{"compound": "amorphous In-Ga-Zn oxide (In:Ga:Zn = 1:1:4)", "system": "O atom (bonded to 1 Ga and 3 Zn; 3.09 Å from the defect) at an O vacancy (charge 0; the missing O was bonded to 4 Zn; nearest metals Zn at 1.6 Å, Zn at 1.9 Å, Zn at 1.9 Å, Zn at 3.0 Å and In at 3.6 Å)", "method": "HSE06 on r²SCAN geometries", "remark": "such values missed their lab check; a learned potential made the glass", "¹⁷O quadrupole coupling constant (C_Q) [MHz]": 1.23}